DFT results

* Mo2GaC [R3m]: HISS density of states within about 0.2 eV of the Fermi level 0.349 states/eV per atom, mean Fermi velocity 6.228 10⁵ m/s
* AgAl3 [P2/c]: HSE06 hybrid DFT (remark: doubtful: the k-mesh, or the interpolation on it, may be too coarse) density of states within about 0.2 eV of the Fermi level 0.345 states/eV per atom
* rhombohedral CaSr4 [R-3m, No. 166], lattice parameters set to BaSr4 values: DFT (PBEsol) density of states within about 0.2 eV of the Fermi level 1.488 states/eV per atom, Drude plasma energy (mean over directions) 1.823 eV, Drude plasma energy (in the basal plane) 1.740 eV, Drude plasma energy (along c) 1.980 eV, resistivity times mean free path, ρλ (mean over directions) 42.91 10⁻¹⁶ Ω m², resistivity times mean free path, ρλ (in the basal plane) 47.51 10⁻¹⁶ Ω m²
* rhombohedral La4Mg3Ga [R-3m, No. 166]: vdW-DF2 density of states within about 0.2 eV of the Fermi level 1.114 states/eV per atom
* In3Te4 [R-3m], -0.5% biaxial strain in the (0001) plane: HSE06+D3(BJ) density of states within about 0.2 eV of the Fermi level 0.175 states/eV per atom, energy relative to the unstrained cell 0.449 meV/atom, mean in-plane stress, positive in tension -0.492 GPa
* Ca2IrSi [Amm2]: LAK density of states within about 0.2 eV of the Fermi level 0.445 states/eV per atom, mean Fermi velocity 4.432 10⁵ m/s
* rhombohedral ZnCP2 [R-3m, No. 166]: r2SCAN meta-GGA density of states within about 0.2 eV of the Fermi level 0.357 states/eV per atom, mean Fermi velocity 7.019 10⁵ m/s
* hexagonal Ni4GaAs3 [P-6m2, No. 187]: HSE12s+SOC density of states within about 0.2 eV of the Fermi level 0.300 states/eV per atom
* Ti2MoAl2 [C2/m]: DFT (PBEsol) density of states within about 0.2 eV of the Fermi level 0.688 states/eV per atom, shear modulus (Hill average) 72.42 GPa, Young's modulus (Hill average) 185.0 GPa, Drude plasma energy (mean over directions) 3.277 eV, resistivity times mean free path, ρλ (mean over directions) 15.30 10⁻¹⁶ Ω m², Poisson's ratio (Hill average) 0.277
* Mg2PdH4 [I4/mmm]: DFT (PBEsol) density of states within about 0.2 eV of the Fermi level 0.123 states/eV per atom, shear modulus (Hill average) 42.27 GPa, Young's modulus (Hill average) 107.4 GPa, elastic constant C11 123.8 GPa, elastic constant C12 75.40 GPa, elastic constant C13 28.74 GPa
* tetragonal Sc2ZrGaC [P4/mmm, No. 123]: HISS density of states within about 0.2 eV of the Fermi level 0.298 states/eV per atom, shear modulus (Hill average) 107.4 GPa, Young's modulus (Hill average) 251.5 GPa, elastic constant C11 281.4 GPa, elastic constant C12 41.28 GPa, elastic constant C13 43.76 GPa
* tetragonal Cd2La2Sb2N [I4/mmm, No. 139]: r2SCAN+D3(BJ) density of states within about 0.2 eV of the Fermi level 0.364 states/eV per atom
* Ti6O [P-31m], -2% biaxial strain in the (11-20) plane: HSE06 hybrid DFT density of states within about 0.2 eV of the Fermi level 0.446 states/eV per atom, energy relative to the unstrained cell 11.40 meV/atom, mean in-plane stress, positive in tension -6.170 GPa
* tetragonal Li2AgZn [P4/mmm, No. 123], P = 6 GPa: DFT (PBEsol) density of states within about 0.2 eV of the Fermi level 0.294 states/eV per atom
* InTe-II: WC density of states within about 0.2 eV of the Fermi level 0.495 states/eV per atom, mean Fermi velocity 9.468 10⁵ m/s
* trigonal CsIn5Bi2 [P3m1, No. 156]: BLYP (remark: doubtful) density of states within about 0.2 eV of the Fermi level 0.558 states/eV per atom
* LaPd2Cd [R-3m]: rSCAN density of states within about 0.2 eV of the Fermi level 0.498 states/eV per atom, mean Fermi velocity 5.273 10⁵ m/s
* orthorhombic ScZnGaIn [Pmmm, No. 47]: WC+SOC density of states within about 0.2 eV of the Fermi level 0.323 states/eV per atom, mean Fermi velocity 7.681 10⁵ m/s
* tetragonal AuAg2Sn [I-4m2, No. 119]: DFT-LDA density of states within about 0.2 eV of the Fermi level 0.242 states/eV per atom, mean Fermi velocity 9.150 10⁵ m/s, Drude plasma energy (mean over directions) 6.064 eV, Drude plasma energy (in the basal plane) 6.330 eV, Drude plasma energy (along c) 5.495 eV, resistivity times mean free path, ρλ (mean over directions) 15.59 10⁻¹⁶ Ω m²
* trigonal BaGa2H2 [P-3m1, No. 164]: PBEsol+D3(BJ) density of states within about 0.2 eV of the Fermi level 0.049 states/eV per atom
* tetragonal Pb5C4Ge [I-4m2, No. 119], +1% biaxial (001) strain at constant perpendicular cell length: r2SCAN meta-GGA density of states within about 0.2 eV of the Fermi level 0.137 states/eV per atom, energy relative to the unstrained cell 2.178 meV/atom, mean in-plane stress, positive in tension 1.613 GPa
* tetragonal NbRhIr2 [P4/mmm, No. 123]: rSCAN density of states within about 0.2 eV of the Fermi level 0.392 states/eV per atom, mean Fermi velocity 6.358 10⁵ m/s
* trigonal TaNb2VC4 [P3m1, No. 156]: r2SCAN+rVV10 density of states within about 0.2 eV of the Fermi level 0.627 states/eV per atom
* tetragonal NiCu2In [P4/mmm, No. 123], lattice parameters set to NiCu2Al values: r2SCAN meta-GGA density of states within about 0.2 eV of the Fermi level 0.404 states/eV per atom, mean Fermi velocity 6.826 10⁵ m/s, largest spin moment on one atom 0.000 μB, Drude plasma energy (mean over directions) 7.334 eV, Drude plasma energy (in the basal plane) 7.739 eV, Drude plasma energy (along c) 6.447 eV
* hexagonal SrMgSi4 [P6/mmm, No. 191]: r2SCAN+SOC density of states within about 0.2 eV of the Fermi level 0.444 states/eV per atom
* orthorhombic Zr3InB4 [Pmmm, No. 47]: OFR2 density of states within about 0.2 eV of the Fermi level 0.318 states/eV per atom
* Sc3In4Si2 [P-62m]: DFT (PBEsol) density of states within about 0.2 eV of the Fermi level 0.529 states/eV per atom, shear modulus (Hill average) 26.54 GPa, Young's modulus (Hill average) 71.48 GPa, elastic constant C11 116.4 GPa, elastic constant C12 75.80 GPa, elastic constant C13 52.33 GPa
* L1₂-ordered Pt3Ag, (001)-plane biaxial strain: +1.6%: SCAN density of states within about 0.2 eV of the Fermi level 0.827 states/eV per atom, mean Fermi velocity 4.344 10⁵ m/s
* orthorhombic WRh [Pmma, No. 51], (010)-plane biaxial strain: +2.4%: DFT (PBEsol) density of states within about 0.2 eV of the Fermi level 0.758 states/eV per atom, mean Fermi velocity 5.105 10⁵ m/s, energy relative to the unstrained cell 34.36 meV/atom, mean in-plane stress, positive in tension 15.34 GPa
* tetragonal Hf2WRu [P4/mmm, No. 123]: DFT (PBEsol) density of states within about 0.2 eV of the Fermi level 0.759 states/eV per atom, mean Fermi velocity 5.506 10⁵ m/s, shear modulus (Hill average) 87.91 GPa, Young's modulus (Hill average) 230.1 GPa, elastic constant C11 308.9 GPa, elastic constant C12 161.0 GPa
* trigonal BaInAlGe2 [P3m1, No. 156]: r2SCAN-L density of states within about 0.2 eV of the Fermi level 0.090 states/eV per atom
* cubic Nb3Co [Pm-3n, No. 223]: DFT-LDA density of states within about 0.2 eV of the Fermi level 0.930 states/eV per atom